DFT results

When N2 on the (10-15) surface of ruthenium precovered with 8.9 NH species per nm² (periodic surface cell of 1.35 square nanometres) is calculated with optB88-vdW//rev-vdW-DF2 (remark: the same calculation in rev-vdW-DF2 missed its lab check on clean surfaces), the adsorption energy (negative if bound) is -0.16 eV and the change in adsorption energy from the clean surface (positive if weaker) is 0.74 eV. We ran RPBE//rev-vdW-DF2 on Ru(tmm)(CO)3 adsorbed on Al-terminated RuAl(100) precovered with 6.2 CH3 per nm² (1.61 nm² cell, tmm: trimethylenemethane) (remark: the same calculation in rev-vdW-DF2 missed its lab check on clean surfaces) and found that its adsorption energy (negative if bound) is 0.54 eV and its change in adsorption energy from the clean surface (positive if weaker) is 0.80 eV. We ran rev-vdW-DF2//r²SCAN+rVV10 on WCl5 adsorbed on amorphous HfO2 with 6.7 F per nm² (coverage 0.84 per nm², intact) (remark: not checked against measurements; one small patch, and a learned potential made the glass; the surface is metastable, as it has a lower form; a bond of the surface opens) and found that its adsorption energy (negative if bound) is -1.57 eV. We ran optB88-vdW//rev-vdW-DF2 on HCl on Ru/Si-terminated CsCl-type RuSi(110) precovered with 7.2 Cl atoms per square nanometre (periodic surface cell of 0.97 square nanometres) (remark: the same calculation in rev-vdW-DF2 missed its lab check on clean surfaces; an adsorbed state may be short-lived) and found that its adsorption energy (negative if bound) is -0.39 eV. When CF2 adsorbed on GaAs(100)-(2×2), ending in As-S pairs (coverage 0.78 per nm², intact) is calculated with ωB97M-V//r²SCAN+rVV10 (remark: not checked against measurements; at best metastable, as a reacted form is lower in r2SCAN+rVV10; a bond of the surface opens), the adsorption energy (negative if bound) is -1.47 eV. When SiH2(NHtBu)2 adsorbed on bare bixbyite In2O3(111) (coverage 0.56 per nm², intact) is calculated with ωB97M-V//r²SCAN+rVV10 (remark: not checked against measurements; at best metastable, as a reacted form is lower in r2SCAN+rVV10), the adsorption energy (negative if bound) is -2.13 eV. When hexafluoroacetylacetone (enol) adsorbed on fluorinated rutile TiO2(110), with 5.2 terminal F and 5.2 bridging F per nm² (0.87 intact molecules per nm²) is calculated with rev-vdW-DF2//r²SCAN+rVV10 (remark: not checked against measurements; depends on the slab's thickness; the surface is metastable, as it has a lower form), the adsorption energy (negative if bound) is -0.41 eV. We ran r²SCAN+rVV10//rev-vdW-DF2 on atomic Cl on Si-terminated tetragonal WSi2(112) with 4.8 CH3 per nm² preadsorbed (periodic surface cell of 1.24 square nanometres) (remark: the same calculation in rev-vdW-DF2 missed its lab check on clean surfaces) and found that its adsorption energy (negative if bound) is -2.81 eV and its change in adsorption energy from the clean surface (positive if weaker) is 1.12 eV. When InMe3 adsorbed on bare monoclinic WO3(001) (coverage 0.92 per nm², intact) is calculated with rev-vdW-DF2//r²SCAN+rVV10 (remark: not checked against measurements; partly dissociated, with a bond stretched by over 18%; at best metastable, as a reacted form is lower in r2SCAN+rVV10), the adsorption energy (negative if bound) is -0.78 eV. When Rh(acac)(CO)2 adsorbed on Rh(211) precovered with 7.9 O per nm² (1.78 nm² cell, acac: acetylacetonate) is calculated with optB88-vdW//rev-vdW-DF2 (remark: the same calculation in rev-vdW-DF2 missed its lab check on clean surfaces; the surface itself rearranges), the adsorption energy (negative if bound) is -1.86 eV. We ran RPBE//rev-vdW-DF2 on H2O2 on (111)-oriented iridium with a preadsorbed MeCp density of 1.9 × 10¹⁴ cm⁻² (periodic surface cell of 1.61 square nanometres) (remark: the same calculation in rev-vdW-DF2 missed its lab check on clean surfaces) and found that its adsorption energy (negative if bound) is 0.01 eV. When CH3CH(CH3)OH adsorbed on Mo(110) precovered with 10.7 O per nm² (1.12 nm² cell) is calculated with rev-vdW-DF2 (remark: this method missed its lab check on clean surfaces; the layer has a lower arrangement that the search missed), the adsorption energy (negative if bound) is -1.33 eV. When HF* on Si-terminated HfSi(210) (cell axes b < c < a) is calculated with optB88-vdW//rev-vdW-DF2 (remark: the same calculation in rev-vdW-DF2 missed its lab check), the adsorption energy (negative if bound) is -0.65 eV. We ran RPBE//rev-vdW-DF2 on CH3CHCH2/Mo5Si3(110) (Si-terminated) (remark: the same calculation in rev-vdW-DF2 missed its lab check) and found that its adsorption energy (negative if bound) is -0.69 eV and its formation energy (against CH4(g) and H2(g)) is 2.34 eV. We ran HSE06-D3//r²SCAN+rVV10 on SiMe3(NMe2) adsorbed on Si(111), with one F on each top Si atom (0.87 intact molecules per nm²) (remark: not checked against measurements; the gap nearly closes, so it's sensitive to the cell and method; an idealized termination) and found that its adsorption energy (negative if bound) is -0.40 eV. We ran RPBE-D3//r²SCAN+rVV10 on NO adsorbed on α-cristobalite SiO2(101) with 4.9 F per nm² (coverage 0.61 per nm², intact) (remark: not checked against measurements) and found that its adsorption energy (negative if bound) is -0.13 eV. When O2 on 1 ML Cl-capped Ge(111) (one Cl atop each top Ge) (0.80 intact molecules per nm²) is calculated with rev-vdW-DF2//r²SCAN+rVV10 (remark: not checked against measurements), the adsorption energy (negative if bound) is -0.07 eV. We ran rev-vdW-DF2 on SiH4 adsorbed on Si-terminated PtSi(011) (axes b < a < c) precovered with 3.8 CH3 per nm² (1.58 nm² cell) (remark: this method missed its lab check on clean surfaces) and found that its adsorption energy (negative if bound) is -0.26 eV and its change in adsorption energy from the clean surface (positive if weaker) is -0.04 eV. When a H2O adsorbate on Si-terminated TaSi2(10-12) bearing 11.8 O atoms nm⁻² (periodic surface cell of 1.53 square nanometres) is calculated with rev-vdW-DF2 (remark: this method missed its lab check on clean surfaces; the surface itself rearranges; the layer rearranges into a lower form than its reference), the adsorption energy (negative if bound) is -0.87 eV and the change in adsorption energy from the clean surface (positive if weaker) is -0.44 eV. We ran r²SCAN+rVV10 on CHF3 on hydroxylated β-Ga2O3(010) with 5.8 nm⁻² terminal and 5.8 nm⁻² bridging OH (0.73 intact molecules per nm²) (remark: not checked against measurements) and found that its adsorption energy (negative if bound) is -0.59 eV. We ran rev-vdW-DF2 on NiCp(NO) adsorbed on Ni/Si-terminated NiSi(111) precovered with 1.9 (Cp) per nm² (periodic surface cell of 1.54 square nanometres) (remark: this method missed its lab check on clean surfaces) and found that its adsorption energy (negative if bound) is -2.62 eV. When RhCl(CO)2 adsorbed on Si-terminated MnP-type RhSi(011) (axes b < a < c) precovered with 3.8 N(CH3)2 per nm² (1.58 nm² cell) is calculated with rev-vdW-DF2 (remark: this method missed its lab check on clean surfaces), the adsorption energy (negative if bound) is -3.33 eV. When EtOH adsorbed on amorphous Ta2O5 with 4.7 OH per nm² (coverage 0.79 per nm², intact) is calculated with ωB97M-V//r²SCAN+rVV10 (remark: not checked against measurements; one small patch, and a learned potential made the glass; the surface is metastable, as it has a lower form), the adsorption energy (negative if bound) is -1.06 eV. We ran RPBE//rev-vdW-DF2 on AlCl3 on Cl-precovered (8.8 nm⁻²) Al-terminated γ-TiAl(110) (periodic surface cell of 1.37 square nanometres) (remark: the same calculation in rev-vdW-DF2 missed its lab check on clean surfaces; the surface itself rearranges; the layer rearranges into a higher form than its reference, and a lower one may exist; an adsorbed state may be short-lived; the layer has a lower arrangement that the search missed; the search may have missed a lower arrangement of the layer; may include a further rebuilding of the surface; the layer is metastable) and found that its adsorption energy (negative if bound) is 1.24 eV and its change in adsorption energy from the clean surface (positive if weaker) is 2.46 eV. We ran r²SCAN+rVV10 on atomic N adsorbed on diamond(111), with one H on each top C atom (coverage 1.14 per nm²) (remark: not checked against measurements; at best metastable, as a reacted form is lower in r2SCAN+rVV10) and found that its adsorption energy (negative if bound) is -0.10 eV and its adsorption energy (against half a free N2 molecule) is 4.70 eV. When TaI5 adsorbed on Al-terminated Al3Ta(110) precovered with 17.2 H per nm² (1.4 nm² cell) is calculated with r²SCAN+rVV10//rev-vdW-DF2 (remark: the same calculation in rev-vdW-DF2 missed its lab check on clean surfaces; the surface itself rearranges; it may split as it lands; the search may have missed a lower arrangement of the layer; may include a further rebuilding of the surface), the adsorption energy (negative if bound) is -2.19 eV. We ran rev-vdW-DF2 on AlI3 on the Al/Co-terminated (110) surface of CoAl at an initial PF3 coverage of 3.3 nm⁻² (periodic surface cell of 0.91 square nanometres) (remark: this method missed its lab check on clean surfaces; an adsorbed state may be short-lived) and found that its adsorption energy (negative if bound) is -2.22 eV. We ran optB88-vdW//rev-vdW-DF2 on Ni(tmeda)Cl2 adsorbed on Al/Ni-terminated NiAl(110) precovered with 3.0 CH3CH(CH2)CH3 per nm² (1.64 nm² cell, tmeda: tetramethylethylenediamine) (remark: the same calculation in rev-vdW-DF2 missed its lab check on clean surfaces) and found that its adsorption energy (negative if bound) is -1.60 eV and its change in adsorption energy from the clean surface (positive if weaker) is 0.16 eV. We ran RPBE//rev-vdW-DF2 on CoCp(CO)2 adsorbed on Co/Si-terminated CoSi(100) precovered with 2.6 N(CH3)2 per nm² (periodic surface cell of 1.56 square nanometres) (remark: the same calculation in rev-vdW-DF2 missed its lab check on clean surfaces; an adsorbed state may be short-lived) and found that its adsorption energy (negative if bound) is 0.12 eV and its change in adsorption energy from the clean surface (positive if weaker) is 0.90 eV. We ran HSE06-D3//r²SCAN+rVV10 on SF6 adsorbed on GaN(0001) with NH2 on 3/4 of the top Ga atoms and NH3 on the remaining 1/4 (0.95 intact molecules per nm²) (remark: not checked against measurements; the slab has an unscreened polarization field) and found that its adsorption energy (negative if bound) is -0.20 eV. We ran HSE06-D3//r²SCAN+rVV10 on InMe3 adsorbed on fluorinated monoclinic ZrO2(001), with 7.5 bridging F per nm² (0.93 intact molecules per nm²) (remark: not checked against measurements) and found that its adsorption energy (negative if bound) is -1.17 eV.